Calculated properties

Within r2SCAN meta-GGA, the Si–vacancy complex (Si$_{\mathrm{Ga}}$–V$_{\mathrm{Ga}}$) in wurtzite GaN (charge -1, C1 symmetry, local vibrational mode: the 6th highest of 6 found about its light atoms, in a phonon gap) (remark: its lab check passed, but had no case like this; the defect has a further local mode, which wasn't calculated) is found to have a harmonic vibrational frequency shift on substituting ³⁰Si for the defect's ²⁸Si of -6.2 cm-1.